Calculated properties

Q: What does HSE06 on r2SCAN geometries give for an In atom (bonded to 5 O; 3.47 Å from the defect) at interstitial H (charge -1; as a hydroxyl; nearest metals In at 2.4 Å, In at 2.5 Å, In at 2.7 Å, In at 2.9 Å and In at 2.9 Å) in amorphous In₂O₃ (a-In₂O₃) (remark: such values missed their lab check, which had only other elements; a learned potential made the glass; it may ionize in a larger cell; metals trap two of the electrons, and in HSE06 such forms are almost never as stable as charge +1; includes a lasting rearrangement of the glass)?
A: The ¹¹⁵In quadrupole coupling C_Q (eQV_zz/h) is 390 MHz.

Task: estimate the LAK on r2SCAN geometries result for an In atom (bonded to 6 O; to 5 O without the defect; 2.50 Å from the defect) at interstitial H (charge -1; as a hydroxyl; nearest metals Zn at 2.5 Å, In at 2.5 Å, Zn at 2.5 Å, In at 2.6 Å and Zn at 2.6 Å) in a-InGaZnO₄ (cooling rate 3 K/ps) (remark: such values missed their lab check, which had only other elements; a learned potential made the glass; it may ionize in a larger cell; metals trap two of the electrons, and in HSE06 such forms are almost never as stable as charge +1; includes a lasting rearrangement of the glass).
Answer: ¹¹⁵In quadrupole coupling C_Q (eQV_zz/h) -186 MHz

Task: estimate the LAK on r2SCAN geometries result for an In atom (bonded to 5 O; 2.74 Å from the defect) at interstitial H (charge -1; as a hydroxyl; nearest metals Zn at 2.3 Å, In at 2.5 Å, In at 2.7 Å, In at 2.8 Å and In at 2.9 Å) in amorphous In-Zn-O with In:Zn = 2:1 (remark: such values missed their lab check, which had only other elements; a learned potential made the glass; it may ionize in a larger cell; metals trap two of the electrons, and in HSE06 such forms are almost never as stable as charge +1).
Answer: ¹¹⁵In quadrupole coupling C_Q (eQV_zz/h) -199 MHz

Task: estimate the r2SCAN meta-GGA result for an In atom (bonded to 6 O at 2.10 to 2.44 Å) in amorphous In-Zn-O with In:Zn = 5:1 (defect-free, quenched sample 7) (remark: such values missed their lab check, which had only other elements; a learned potential made the glass).
Answer: ¹¹⁵In quadrupole coupling C_Q (eQV_zz/h) -235 MHz and electric-field-gradient (EFG) asymmetry η 0.86

Q: What does HSE06 on r2SCAN geometries give for an In atom (bonded to 6 O; 3.54 Å from the defect) at interstitial H (charge -1; as a hydroxyl; nearest metals Zn at 2.5 Å, In at 2.5 Å, In at 2.7 Å, In at 2.8 Å and In at 3.0 Å) in non-crystalline In–Ga–Zn oxide with [In]:[Ga]:[Zn] = 4:1:1 (remark: such values missed their lab check, which had only other elements; a learned potential made the glass; metals trap two of the electrons, and in HSE06 such forms are almost never as stable as charge +1; includes a lasting rearrangement of the glass)?
A: The ¹¹⁵In quadrupole coupling C_Q (eQV_zz/h) is 75 MHz.

Task: estimate the HSE06 on r2SCAN geometries result for an In atom (bonded to 5 O; 3.84 Å from the defect) at interstitial H (charge -1; as H on metal; nearest metals Ga at 1.5 Å, Ga at 2.4 Å, Ga at 2.8 Å, Ga at 3.1 Å and Ga at 3.3 Å) in non-crystalline In–Ga–Zn oxide with [In]:[Ga]:[Zn] = 2:3:1 (remark: such values missed their lab check, which had only other elements; a learned potential made the glass; usually not the lowest form at this charge; includes a lasting rearrangement of the glass).
Answer: ¹¹⁵In quadrupole coupling C_Q (eQV_zz/h) 248 MHz

Q: What does HSE06 on r2SCAN geometries give for an In atom (neighbours O at 2.06, 2.13, 2.16 and 2.20 Å; H at 1.85 Å; nearest metal Zn at 3.10 Å; 1.85 Å from the defect) at an O vacancy holding one H (charge -1; as H on metal; the missing O was bonded to 4 In; nearest metals In at 1.8 Å, In at 1.9 Å, In at 2.1 Å, In at 2.8 Å and Ga at 3.7 Å) in non-crystalline In–Ga–Zn oxide with [In]:[Ga]:[Zn] = 5:1:3 (remark: such values missed their lab check, which had only other elements; a learned potential made the glass; it may ionize in a larger cell; metals trap two of the electrons, and in HSE06 such forms are almost never as stable as charge +1)?
A: The ¹¹⁵In quadrupole coupling C_Q (eQV_zz/h) is 150 MHz and the electric-field-gradient (EFG) asymmetry η is 0.51.

Task: estimate the r2SCAN meta-GGA result for an In atom (bonded to 6 O at 2.09 to 2.44 Å) in non-crystalline In–Ga–Zn oxide with [In]:[Ga]:[Zn] = 3:2:1 (defect-free, quenched sample 4) (remark: such values missed their lab check, which had only other elements; a learned potential made the glass).
Answer: ¹¹⁵In quadrupole coupling C_Q (eQV_zz/h) -183 MHz and electric-field-gradient (EFG) asymmetry η 0.66

Task: estimate the HSE06 on r2SCAN geometries result for an In atom (bonded to 6 O; 2.66 Å from the defect) at interstitial H (charge +1; as a hydroxyl; nearest metals In at 2.6 Å, Zn at 2.6 Å, In at 2.6 Å, In at 2.7 Å and In at 3.2 Å) in amorphous In-Zn oxide (In:Zn = 1:1) (remark: such values missed their lab check, which had only other elements; a learned potential made the glass).
Answer: ¹¹⁵In quadrupole coupling C_Q (eQV_zz/h) -166 MHz

Task: estimate the HSE06 on r2SCAN geometries result for an In atom (bonded to 4 O and 1 H; to 5 O without the defect; 2.11 Å from the defect) at an O vacancy holding one H (charge -1; as H on metal; the missing O was bonded to 4 In; nearest metals In at 2.2 Å, In at 2.3 Å, In at 2.5 Å, In at 2.6 Å and Ga at 3.5 Å) in non-crystalline In–Ga–Zn oxide with [In]:[Ga]:[Zn] = 3:1:1 (remark: such values missed their lab check, which had only other elements; a learned potential made the glass; it may ionize in a larger cell; metals trap two of the electrons, and in HSE06 such forms are almost never as stable as charge +1).
Answer: ¹¹⁵In quadrupole coupling C_Q (eQV_zz/h) -314 MHz

Task: estimate the r2SCAN meta-GGA result for an In atom (bonded to 5 O at 2.10 to 2.20 Å) in amorphous In-Zn-O with In:Zn = 1:2 (defect-free, quenched sample 6) (remark: such values missed their lab check, which had only other elements; a learned potential made the glass; the sign means little, as η is near 1).
Answer: ¹¹⁵In quadrupole coupling C_Q (eQV_zz/h) 98 MHz and electric-field-gradient (EFG) asymmetry η 0.95

Q: What does r2SCAN meta-GGA give for an In atom (bonded to 5 O at 2.08 to 2.16 Å) in amorphous In-Ga-O with In:Ga = 2:1 (defect-free, quenched sample 7) (remark: such values missed their lab check, which had only other elements; a learned potential made the glass)?
A: The ¹¹⁵In quadrupole coupling C_Q (eQV_zz/h) is 120 MHz and the electric-field-gradient (EFG) asymmetry η is 0.40.

Q: What does HSE06 on r2SCAN geometries give for an In atom (bonded to 5 O at 2.07 to 2.17 Å) in amorphous In-Ga-O with In:Ga = 1:1 (defect-free, quenched sample 6) (remark: such values missed their lab check, which had only other elements; a learned potential made the glass)?
A: The ¹¹⁵In quadrupole coupling C_Q (eQV_zz/h) is 245 MHz.

Q: What does HSE06 on r2SCAN geometries give for an In atom (neighbours O at 2.12, 2.12, 2.15, 2.15, 2.20 and 2.30 Å; nearest metal Zn at 3.02 Å; 2.78 Å from the defect) at interstitial H (charge +1; as a hydroxyl; nearest metals In at 2.5 Å, Zn at 2.6 Å, In at 2.6 Å, Zn at 2.7 Å and Zn at 2.8 Å) in amorphous In-Ga-Zn oxide (In:Ga:Zn = 2:1:3) (remark: such values missed their lab check, which had only other elements; a learned potential made the glass)?
A: The ¹¹⁵In quadrupole coupling C_Q (eQV_zz/h) is -109 MHz and the electric-field-gradient (EFG) asymmetry η is 0.69.

Q: What does HSE06 on r2SCAN geometries give for an In atom (with a share of the trapped electrons; neighbours O at 2.17, 2.30, 2.33 and 2.58 Å; nearest metal In at 3.02 Å; 1.56 Å from the defect) at an O vacancy holding one H (charge -1; as H on metal; the missing O was bonded to 2 In and 1 Ga; nearest metals In at 1.6 Å, In at 2.1 Å, Ga at 2.4 Å, Zn at 3.6 Å and In at 3.9 Å) in amorphous In-Ga-Zn oxide (In:Ga:Zn = 10:1:1) (remark: such values missed their lab check, which had only other elements; a learned potential made the glass; it may ionize in a larger cell; metals trap two of the electrons, and in HSE06 such forms are almost never as stable as charge +1; the sign means little, as η is near 1)?
A: The ¹¹⁵In quadrupole coupling C_Q (eQV_zz/h) is -230 MHz and the electric-field-gradient (EFG) asymmetry η is 0.98.

Q: What does r2SCAN meta-GGA give for an In atom (neighbours O at 2.01, 2.02, 2.09 and 2.16 Å; nearest metal Zn at 2.98 Å; 2.45 Å from the defect) at an O vacancy (charge +2; the missing O was bonded to 2 In and 2 Zn; nearest metals In at 2.4 Å, In at 2.5 Å, Zn at 2.5 Å, Zn at 2.9 Å and Zn at 2.9 Å) in amorphous In-Zn-O with In:Zn = 1:3 (remark: such values missed their lab check, which had only other elements; a learned potential made the glass)?
A: The ¹¹⁵In quadrupole coupling C_Q (eQV_zz/h) is 335 MHz and the electric-field-gradient (EFG) asymmetry η is 0.65.

Q: What does HSE06 on r2SCAN geometries give for an In atom (bonded to 6 O; 3.12 Å from the defect) at interstitial H (charge -1; as H on metal; nearest metals In at 1.8 Å, In at 1.9 Å, In at 3.0 Å, In at 3.1 Å and In at 3.1 Å) in amorphous In-Ga-O with In:Ga = 3:1 (remark: such values missed their lab check, which had only other elements; a learned potential made the glass; usually not the lowest form at this charge)?
A: The ¹¹⁵In quadrupole coupling C_Q (eQV_zz/h) is -176 MHz.

Task: estimate the r2SCAN meta-GGA result for an In atom (bonded to 6 O; 3.71 Å from the defect) at an O vacancy (charge 0; the missing O was bonded to 3 Ga; nearest metals Ga at 1.4 Å, Ga at 1.6 Å, Ga at 2.8 Å, Ga at 3.2 Å and Ga at 3.4 Å) in amorphous In-Ga-O with In:Ga = 1:5 (remark: such values missed their lab check, which had only other elements; a learned potential made the glass).
Answer: ¹¹⁵In quadrupole coupling C_Q (eQV_zz/h) 108 MHz and electric-field-gradient (EFG) asymmetry η 0.50